orthorhombic La6Zn5Bi (Cmmm) / DFT-r2SCAN / mean Bader basin volume (La): 25.9 Å³ / mean Bader basin volume (Zn): 27.6 Å³ / mean Bader basin volume (Bi): 39.8 Å³
orthorhombic Ba2Pd5Sn3 (Ibam) / DFT-r2SCAN / states at the Fermi level per eV per atom of its element (Ba 5d): 0.47 / states at the Fermi level per eV per atom of its element (Pd 4d): 0.23 / states at the Fermi level per eV per atom of its element (Sn 5s): 0.040 / states at the Fermi level per eV per atom of its element (Sn 5p): 0.72
hexagonal SrHgSn (P63mc) / DFT-r2SCAN / electrons per atom (filled shells, Hg 5d): 9.9 / band centre from the Fermi level (filled shells, Hg 5d): -8.08 eV / electrons per atom (filled shells, Sn 5s): 1.7 / band centre from the Fermi level (filled shells, Sn 5s): -7.68 eV / electrons per atom (filled shells, Sn 5p): 3.9 / band centre from the Fermi level (filled shells, Sn 5p): -2.33 eV
monoclinic TiNiPd3 (C2/m) / DFT-r2SCAN / reflectance (450 nm): 65 % / reflectance (550 nm): 62 % / reflectance (633 nm): 60 % / reflectance (650 nm): 60 %
orthorhombic La3SiTe2 (Fddd) / r2SCAN+rVV10 / states at the Fermi level per eV per atom of its element (La 5d): 0.57 / states at the Fermi level per eV per atom of its element (La 4f): 0.075 / states at the Fermi level per eV per atom of its element (Si 3p): 0.10 / states at the Fermi level per eV per atom of its element (Te 5s): 0.002 / states at the Fermi level per eV per atom of its element (Te 5p): 0.059
hexagonal Ca3PdGa3Ge2 (P-62m) / DFT-r2SCAN / volume: 20.2 Å³/atom
Ba2ZnF6 (P21/c) / DFT-HSE06 / theoretical band gap: 7.79 eV
hexagonal BaBi (P63/mmc) / r2SCAN+rVV10 / energy of formation: -1.07 eV/atom
monoclinic La3Pd2Zn4 (C2/m) / DFT-r2SCAN / electrons per atom (filled shells, La 5d): 2.5 / band centre from the Fermi level (filled shells, La 5d): -2.11 eV / electrons per atom (filled shells, La 4f): 0.2 / band centre from the Fermi level (filled shells, La 4f): -1.58 eV / electrons per atom (filled shells, Pd 4d): 9.3 / band centre from the Fermi level (filled shells, Pd 4d): -3.22 eV
tetragonal ordered Ba0.5Sr0.5RhN (P-4m2) / DFT-r2SCAN / quadrupole coupling size (Sr): 30.7 MHz / highest NQR line (Sr): 5.11 MHz / field gradient Vzz (Rh): -14.4 ×10²¹ V/m² / field gradient's asymmetry (Rh): 0.09 / field gradient Vzz (N): -4.86 ×10²¹ V/m² / field gradient's asymmetry (N): 0.01
tetragonal CoNi5Zn4 (P4/mmm) / DFT-r2SCAN / mean Bader charge (Co): 0.19 e / mean Bader charge (Ni): -0.21 e / mean Bader charge (Zn): 0.22 e
orthorhombic La2Fe5Si4 (Fmmm) / DFT-r2SCAN / shear modulus: 56.4 GPa / Young's modulus: 143 GPa / Poisson ratio: 0.27 / density: 6.04 g/cm³ / hydrostatic bulk modulus: 101 GPa / universal anisotropy index: 0.69
orthorhombic Al2TeO6 (Pnnm) / DFT-r2SCAN / field gradient Vzz (Al): 1.12 ×10²¹ V/m² / field gradient's asymmetry (Al): 0.48 / quadrupole coupling size (Al): 3.95 MHz / highest NQR line (Al): 1.14 MHz / field gradient Vzz (Te): -9.93 ×10²¹ V/m² / field gradient's asymmetry (Te): 0.37
orthorhombic ordered CeGa0.5Al2.5 (Amm2) / DFT-r2SCAN / electrons per atom (filled shells, Ga 4p): 2.0 / band centre from the Fermi level (filled shells, Ga 4p): -2.80 eV / electrons per atom (filled shells, Al 3p): 2.0 / band centre from the Fermi level (filled shells, Al 3p): -2.83 eV
monoclinic NiPuCl6 (C2/m) / r2SCAN+U+rVV10 / mean electron mass: 27.00 m_e
monoclinic C9H7ClN2S2 (P21) / r2SCAN+rVV10 / theoretical least direct gap: 1.88 eV
tetragonal SrRhZn2Ga (P4/mmm) / DFT-r2SCAN / mean Bader charge (Sr): 1.40 e / mean Bader charge (Rh): -1.22 e / mean Bader charge (Zn): -0.06 e / mean Bader charge (Ga): -0.06 e
orthorhombic CrCoNiRh (Pmmm) / DFT-r2SCAN / resistivity times mean free path along worst axis: 10.2 ×10⁻¹⁶ Ω m² / spin polarisation of current: 60 %
spinel MgCr2S4 / DFT-r2SCAN / electron density of states mass: 1.8 m_e / effective density of conduction states at 300 K: 6e+19 per cm³ / distance to the next conduction band of its spin: 0.00 eV / distance to the conduction bottom of the other spin: 0.19 eV / hole mass: 3.7 m_e / hole density of states mass: 10 m_e
monoclinic Ba2LaTaO6 (C2/m) / DFT-r2SCAN / electron mass (along b): 0.51 m_e / electron mass (at 2° from c): 0.60 m_e / electron mass (at 2° from the normal to the bc plane): 16 m_e
tetragonal Tl2NiBr5 (I4mm) / r2SCAN+U+rVV10 / electron mass (in the ab plane): 0.47 m_e / electron mass (along c): 18 m_e
TaWTeSe3 (Pm) / r2SCAN+rVV10 / nearest neighbours (W–Se): 2.53 Å / nearest neighbours (Ta–Se): 2.57 Å / nearest neighbours (W–Te): 2.73 Å
monoclinic Bi14Mo5O36 (C2) / DFT-r2SCAN / hole mass (along b): 14 m_e / hole mass (along c): 16 m_e / hole mass (normal to the bc plane): 30 m_e
monoclinic CuMnTe4 (P2/m) / r2SCAN+SOC / magnetic anisotropy constant: 3.20 MJ/m³ / magnetic anisotropy energy: 3.1 meV per magnetic atom / magnetic anisotropy field: 28 T / magnetic hardness parameter: 7.04 / bound on the energy product: 16 kJ/m³ / spin magnetisation: 0.29 T